hydroxylated hexagonal La2O3(0001), with 10.0 OH per nm², band of the bend of OH bonded to Hf and two La (the higher in wavenumber of 2 such; one mode per cell) at the reacting site after the step O-H* + O-HfCl3* → (O)2HfCl2* + HCl (earlier: HfCl4 binds at O-H and loses Cl as HCl), 1.2 nm² cell
functional: rev-vdW-DF2
remark: not checked against measurements; one of several forms of this termination; the product may have lower forms
IR intensity per cell with the field normal to the surface: 50 km/mol

Si2H6* dissociation to SiH3SiH2* and H* on the Ni/Si-terminated NiSi(111) surface at a preadsorbed CH2CHCH2 coverage of 1.7 nm⁻², A = 1.16 nm²
functional: RPBE//rev-vdW-DF2
remark: not checked against measurements; an adsorbed state may be short-lived; it may split as it lands
reaction energy for separately adsorbed reactants and products: -1.16 eV

ordered Hf0.5Zr0.5O2 [Pc, No. 7], silicon-tantalum pair (Si_{Hf}–Ta_{Hf}), polar orthorhombic phase, Hf and Zr in alternate (001) planes, charge 0, spin 1/2, about C1 symmetry, nucleus: Si with 4 O at 1.64 to 1.69 Å, part of the defect, 4.16 Å from the atom with the most spin
functional: PBEsol on HSE06 geometries
remark: this charge is never the stable one
Voronoi atomic spin population ρ: 0.000 electrons

α-cristobalite SiO2(101) surface with 4.9 single silanol groups per nm², Al atom (bonded to 2 C and Cl, and to O of the surface) of intact adsorbed [AlMe2Cl]2, coverage 0.61 × 10¹⁴ cm⁻²
functional: PBEsol ΔSCF on r2SCAN+rVV10 geometries
remark: not checked against measurements; partly dissociated, with a bond stretched by over 18%
core-level Al 2p3/2 binding-energy shift (relative to Al bonded to 2 C and 2 Cl in gaseous [AlMe2Cl]2): -0.61 eV

clean TiN(100), C atom (in C4H10O3P; bonded to 2 H and 2 C; one of 2 alike) of reacted BuPO3H2 (split into C4H10O3P (on Ti) and H (on Ti)), coverage 0.56 × 10¹⁴ cm⁻²
functional: r2SCAN on r2SCAN+rVV10 geometries
remark: other products may be lower; the hole is probably overscreened in this small cell; a charge-transfer final state, so the main line may lie higher
Bader charge of C with the core hole (hole charge included): -1.11 e
Bader electron gain ΔN of the adsorbate in response to core ionization (overestimates the transferred charge): 0.47

hafnium silicate [I4_1/amd, No. 141], fluorine-yttrium pair (F_{O}–Y_{Hf}), charge +1, spin 1/2, about Cs symmetry, nucleus: Si with 4 O at 1.60 to 1.69 Å, 1.69 Å from the atom with the most spin
functional: DD-PBE0 on HSE06 geometries
remark: the isotropic part lacks core polarization
A_iso(²⁹Si): 28.3 MHz
axial component b of the ²⁹Si hyperfine tensor (A∥ = a + 2b): 1.08 MHz

substitutional F at the O site in a-InGaZnO with In:Ga:Zn = 1:1:2, EF = CBM, chemical-potential references ½F2, ½O2
functional: HSE06 (relaxed in HSE06)
remark: a learned potential made the glass; not checked against measurements
root-mean-square deviation of the formation energy from its site average, charge +1: 0.29 eV

fourth intermediate in the aqueous cleavage of the B-N bond of B(NH2)2-NHB(NH2)2 (a cluster model of boron nitride) by acid hydrolysis with H3O⁺, 3 further explicit waters, etchant at 1 mol/L, associative path; at this point: adduct
functional: ωB97M-V/SMD//B3LYP-D4
Wiberg bond order (WBO) of the boron–nitrogen bond to the leaving group: 0.69
IAO atomic charge at the B centre: 0.83 e
IAO charge q(N) of the leaving atom: -0.69 e
WBI of the newly formed B–O bond: 0.97

rutile tin dioxide [P4_2/mnm, No. 136], indium-nitrogen pair (In_{Sn}–N_{O}), charge +3, spin 1/2, about C1 symmetry, nucleus: O with 1 N at 1.36 Å and 2 Sn at 2.24 Å, 1.36 Å from the atom with the most spin
functional: HSE06 hybrid DFT
smallest-magnitude principal value of the ¹⁷O hyperfine tensor: 6.89 MHz
¹⁷O HFC principal value Aii (second largest in magnitude): 9.16 MHz
¹⁷O A-tensor eigenvalue of largest magnitude: -41.0 MHz
core contribution to the ¹⁷O Fermi contact term: 10.9 MHz

gaseous Ru(Me-amd)2(CO), name: carbonylbis(N,N'-dimethylacetamidinato)ruthenium
functional: G0W0@ωB97X-D3(BJ)//ωB97X-D3(BJ)
remark: not checked against measurements
EB of occupied level 1 (numbered from the HOMO, degenerate levels grouped): 6.8 eV
EB of occupied level 2 (numbered from the HOMO, degenerate levels grouped): 7.3 eV
EB of occupied level 3 (numbered from the HOMO, degenerate levels grouped): 7.6 eV
EB of occupied level 4 (numbered from the HOMO, degenerate levels grouped): 7.9 eV
EB of occupied level 5 (numbered from the HOMO, degenerate levels grouped): 8.9 eV
EB of occupied level 6 (numbered from the HOMO, degenerate levels grouped): 9.4 eV

molybdenum monocarbide [P-6m2, No. 187], manganese impurity atoms dissolved, chemical potentials bounded by the elemental phases or spontaneous vacancy formation, competing compounds not considered
functional: PBEsol on r2SCAN geometries
remark: the same calculation in r2SCAN missed its lab check
equilibrium activation energy Q for diffusion via Mo vacancies in the Mo-rich limit, measured from its lowest-energy site: 9.48 eV
activation energy for C-vacancy-mediated diffusion at equilibrium under Mo-rich conditions, referenced to the most stable site: 6.85 eV
activation energy for Mo-vacancy-mediated diffusion at equilibrium under C-rich conditions, referenced to the most stable site: 9.03 eV
equilibrium activation energy Q for diffusion via C vacancies in the C-rich limit, measured from its lowest-energy site: 8.20 eV

iridium [Fm-3m, No. 225], random substitution of iridium by iodine, 2.9 defects per 100 lattice sites
functional: DFT (PBEsol)
r.m.s. atomic displacement √⟨u²⟩ relative to the lattice sites: 0.05 Å
ε_max, largest principal strain against the volume-matched perfect crystal, in any cell, ±2 pp: 0.1 %

hydroxylated α-Al2O3(0001), with 15.3 bridging OH per nm², reaction O-H* + O-SiH(NMe2)2* → (O)2SiH(NMe2)* + HNMe2 (later ligand exchange; following O-H* + SiH(NMe2)3 → O-SiH(NMe2)2* + HNMe2; the grafted Si is bonded to one O of the surface), 1.37 nm² cell
functional: r2SCAN+rVV10
remark: other bonds change too
ΔE_ZPE of the reaction, with the products at infinite separation: 0.03 eV

monoclinic HfO2(-111) fluorinated to 18.3 F atoms/nm², surface Hf atom (bonded to 3 O and 4 F, and to C of the adsorbate; 2.2 Å below the adsorbate-free surface's top heavy atom) beside intact adsorbed AlMe3, coverage 0.76 × 10¹⁴ cm⁻²
functional: r2SCAN on r2SCAN+rVV10 geometries
remark: the surface is metastable, as it has a lower form; partly dissociated, with a bond stretched by over 18%; at best metastable, as a reacted form is lower; a bond of the surface opens
ground-state partial charge on Hf from Bader analysis: 2.64 e

bare RuAl(110), Co atom (bonded to 5 C, and to 2 Al and 2 Ru of the surface) of intact adsorbed CoCp2, coverage 1.00 per nm²
functional: RPBE ΔSCF on r2SCAN+rVV10 geometries
remark: its lab check passed, but had no case like this; partly dissociated, with a bond stretched by over 18%; may be in another magnetic state; its calibration, in a metal, may not carry over; at best metastable, as a reacted form is lower; less sure for a transition metal in a compound
EB(Co 2p3/2) (EF = 0, calibrated to one experimental line): 777.95 eV

amorphous ternary oxide containing indium and gallium in a mole ratio of 1 to 5, O atom (neighbours Ga at 1.82 Å (which has 4 O), Ga at 1.86 Å (4 O), In at 2.23 Å (6 O)), quenched, defect-free, sample ID 3, 1 eV broadening applied, energy calibrant: measured ZnO peak
functional: LAK with a full core hole on r2SCAN geometries
remark: not checked against measurements; a learned potential made the glass
oxygen K-edge photoabsorption cross section at peak 1 of 2: 1.19 Mb
maximum cross-section σ_max of O K-edge absorption peak 2 of 2: 0.91 Mb

gas-phase complex formed between InCl3 and CH3CH(CH3)OH before protolysis releases HCl and leaves In(CH3CH(CH3)O)Cl2, spin singlet
functional: ωB97X-D3(BJ)
entropy with respect to the infinitely separated reactants (298 K, 1 bar): -162.1 J/(mol K)
Hirshfeld partial charge summed over the first reactant's atoms: -0.26 e

short-circuited TiN(111)/Al0.67Sc0.33N(0001)/TiN(111) capacitor with a wurtzite film and Ti-terminated electrodes, 8 cation planes thick, ordered alloy with zigzag chains of the rarer cation, rock-salt TiN strained to fit the film, single domain, with Y in place of all the outermost cations at its top interface, polarized toward the top interface, planes counted from the interface that the polarization points away from
functional: r2SCAN+rVV10
remark: not checked against measurements; the electrode is strained by up to 5.6%; an interface reacted
average atoms-in-molecules (AIM) charge per cation in cation layer 7: 1.58 e
average atoms-in-molecules (AIM) charge per cation in cation layer 8: 1.48 e

amorphous In-Ga-Zn oxide (In:Ga:Zn = 1:3:6), O atom (bonded to 2 Ga and 2 Zn; 3.67 Å from the defect) at interstitial H (charge -1; as a hydroxyl; nearest metals Ga at 2.5 Å, Zn at 2.5 Å, In at 3.0 Å, In at 3.0 Å and Ga at 3.0 Å)
functional: r2SCAN meta-GGA
remark: not checked against measurements; a learned potential made the glass; it may ionize in a larger cell; metals trap two of the electrons, and in HSE06 such forms are almost never as stable as charge +1; without the cell's charged background, about 0.2 eV higher per unit of positive charge; with the core hole its sign may differ
initial-state O 1s binding energy relative to the average for oxygen in the defect-free film: 0.83 eV
change in the atom's initial-state O 1s binding energy on introducing the defect: -0.32 eV

diamond cubic silicon [Fd-3m, No. 227], sulfur-sulfur pair (S_{Si}–S_{Si}), charge +1, spin 1/2, about D3d symmetry, nucleus: Si with 4 Si at 2.35 to 2.37 Å, 2.36 Å from the atom with the most spin, mean of 12 alike
functional: HSE06 hybrid DFT
remark: probably depends on the cell's size; sensitive to the k-mesh; the isotropic part lacks core polarization
weakest principal silicon-29 hyperfine coupling: 2.61 MHz
intermediate-magnitude principal value of the ²⁹Si hyperfine tensor: 3.38 MHz
largest-magnitude principal value of the ²⁹Si hyperfine tensor: 3.83 MHz

FeSi-type ruthenium monosilicide, interstitial lithium atom (Li_{i})
functional: DD-RSH-CAM
remark: an unsure finite-size correction; a lower state may be missing; spin-orbit coupling matters here, and is left out; a less sure level; a level near a band edge may be too shallow; the carriers may be the host's own; this method missed its lab check
trap level Et − Ev (1+/0): 0.28 eV
trap depth Ec − Et (1+/0): 0.18 eV

amorphous ternary oxide containing indium and zinc in a mole ratio of 1 to 2, O atom (bonded to 1 In and 3 Zn; 3.64 Å from the defect) at interstitial H (charge -1; as H on metal; nearest metals Zn at 1.8 Å, In at 2.0 Å, In at 2.1 Å, Zn at 2.9 Å and Zn at 2.9 Å)
functional: HSE06 on r2SCAN geometries
remark: such values missed their lab check; a learned potential made the glass; usually not the lowest form at this charge; includes a lasting rearrangement of the glass; the sign means little, as η is near 1
NQCC C_Q for ¹⁷O: 2.27 MHz

clean InP(110) surface with an adsorbed In_6 cluster, without surface reaction
functional: r2SCAN+rVV10
remark: this method missed its lab check; the flat form isn't level
energy change on going from the flat-lying to the heaped or upright form: 0.54 eV

V_O + S near the interface of amorphous Al2O3 on beta-Ga2O3(-201), 1.1 Å deep in a-Al2O3, measured from interface 1
functional: HSE06 hybrid DFT
remark: one site in one model; shallow levels aren't counted; the passivant doesn't stay bonded at the defect; includes a wider rearrangement of the stack; a more oxidized form may be more stable; its depth differs with its charge
equilibrium charge state for EF at EV of β-Ga2O3: 6 e
stable charge state q for EF at conduction-band minimum of β-Ga2O3: 0.00 e

cubic diamond (carbon), aluminum-vacancy pair (Al_{C}–Va_{C}), charge 0, spin 1/2, about Cs symmetry, nucleus: Al with 6 C at 1.98 to 2.06 Å, part of the defect, 2.06 Å from the atom with the most spin
functional: DD-PBE0 on HSE06 geometries
remark: the isotropic part lacks core polarization
²⁷Al Fermi contact coupling A_iso: -71.5 MHz
b(²⁷Al) = (A∥ − A_iso)/2: 1.50 MHz

reaction Ni(tmeda)Cl* + Al(CH3)2Cl2* → Ni(tmeda)(CH3)Cl* + Al(CH3)Cl2* on Al-terminated NiAl(100), tmeda: tetramethylethylenediamine
functional: harmonic transition-state theory on optB88-vdW//rev-vdW-DF2
remark: the same calculation in rev-vdW-DF2 missed its lab check on barriers; a bond is so stretched that an adsorbate may be little more than its pieces
log10 of the backward rate constant in site⁻¹ s⁻¹ at 300 °C and unit coverages: -1.1

hydroxylated cubic bixbyite In2O3(111) (3.4 bridging OH/nm²), surface O atom (bonded to H and In, and to In of the adsorbate; 0.8 Å above the adsorbate-free surface's top heavy atom) beside the adsorbed product of the step O-InMe2* + H2O2 → O-InMe(OMe)* + H2O (earlier: InMe3 binds at O-H and loses Me as CH4), coverage 0.56 × 10¹⁴ cm⁻²
functional: r2SCAN on r2SCAN+rVV10 geometries
remark: the product may have lower forms
ground-state partial charge on O from Bader analysis: -1.27 e
Bader charge of O with the core hole (hole charge included): -0.81 e

complex formed between NbF5 and GeH3 prior to the gas-phase abstraction yielding NbF4 and GeH3F, multiplicity: doublet
functional: ωB97X-D3(BJ)
length of the Nb–F bond that is cleaved in the reaction: 1.87 Å
bond order (Mayer) of the Nb–F bond broken on going from reactants to products: 0.94
Ge–F separation for the bond created by the reaction: 3.14 Å
Ge-F MBO (bond formed on reaction): 0.00

COOH adsorbed on the Hf/N termination of HfN(100)
functional: rev-vdW-DF2
shortest interfacial O–Hf bond, adsorbate O to surface Hf: 2.24 Å
shortest interfacial C–Hf bond, adsorbate C to surface Hf: 2.39 Å
longest O-C bond length in the adsorbate: 1.35 Å
r(O–H) within the adsorbate: 0.99 Å

an O vacancy near the interface of amorphous La2O3 on amorphous SiO2, 0.8 Å into the amorphous La2O3 from interface 2, at a site bonded to 3 La + 1 Si
functional: HSE06 hybrid DFT
remark: one site in one model
total spin magnetic moment (q = +2): 0.00 Bohr magnetons
smallest Si-La spacing across the vacancy for defect charge +2: 3.71 Å

amorphous In-Ga-Zn oxide (In:Ga:Zn = 3:2:1), O atom (bonded to 3 In and 1 Zn; 3.58 Å from the defect) at an O vacancy (charge 0; the missing O was bonded to 1 In, 2 Ga and 1 Zn; nearest metals Ga at 1.8 Å, In at 1.8 Å, Zn at 2.5 Å, Ga at 2.5 Å and Ga at 3.5 Å)
functional: HSE06 on r2SCAN geometries
remark: such values missed their lab check; a learned potential made the glass
NQCC C_Q for ¹⁷O: 2.47 MHz

the gas-phase protolysis Hf(N(CH3)2)3Cp + HI → Hf(N(CH3)2)3I + CpH
functional: r2SCAN-D4//ωB97X-D3(BJ)
remark: the same calculation in ωB97M-V missed its lab check on activation energies; a far lower saddle may exist
enthalpy of activation at 298 K (singlet pathway, from separated reactants): 93.3 kJ/mol